Task: estimate the DFT-PBEsol result for Zn4NiCa [P-6m2] (keeping the CaNiCu4 lattice).
Answer: density of states within about 0.2 eV of the Fermi level 0.478 states/eV per atom, Drude plasma energy (mean over directions) 5.837 eV, Drude plasma energy (in the basal plane) 5.351 eV, Drude plasma energy (along c) 6.703 eV, resistivity times mean free path, ρλ (mean over directions) 10.29 10⁻¹⁶ Ω m² and resistivity times mean free path, ρλ (in the basal plane) 12.16 10⁻¹⁶ Ω m²

Task: estimate the hybrid DFT (HSE06) result for Mg2Co3Ga [R-3m] (+2% biaxial strain in the (0001) plane).
Answer: density of states within about 0.2 eV of the Fermi level 0.191 states/eV per atom, spin polarisation near the Fermi level 30.62 % and largest spin moment on one atom 2.031 μB

Task: estimate the DFT-PBEsol result for WP4 [C2/m].
Answer: density of states within about 0.2 eV of the Fermi level 0.326 states/eV per atom, shear modulus (Hill average) 99.74 GPa, Young's modulus (Hill average) 246.0 GPa, Drude plasma energy (mean over directions) 3.552 eV, resistivity times mean free path, ρλ (mean over directions) 20.53 10⁻¹⁶ Ω m² and Poisson's ratio (Hill average) 0.233

Q: What does hybrid DFT (HSE06) give for NbTiP2 [P-3m1]?
A: The density of states within about 0.2 eV of the Fermi level is 0.551 states/eV per atom, the mean Fermi velocity is 3.875 10⁵ m/s, the shear modulus (Hill average) is 108.7 GPa, the Young's modulus (Hill average) is 269.4 GPa, the elastic constant C11 is 252.8 GPa and the elastic constant C12 is 75.00 GPa.

Q: What does MS-B86bl give for TaHfMoC3 [Imm2]?
A: The density of states within about 0.2 eV of the Fermi level is 0.375 states/eV per atom.

Q: What does mBEEF give for PtCaGeSi2 [I4mm]?
A: The density of states within about 0.2 eV of the Fermi level is 0.263 states/eV per atom.

Q: What does DFT (LDA) give for AlTe [Fm-3m] (+1.5% strain applied along the [001] axis)?
A: The density of states within about 0.2 eV of the Fermi level is 0.432 states/eV per atom, the mean Fermi velocity is 9.937 10⁵ m/s, the energy relative to the unstrained cell is 1.658 meV/atom and the uniaxial stress, positive in tension is 1.531 GPa.

Q: What does hybrid DFT (HSE06) give for In2Y2Se [R-3m]?
A: The density of states within about 0.2 eV of the Fermi level is 0.204 states/eV per atom.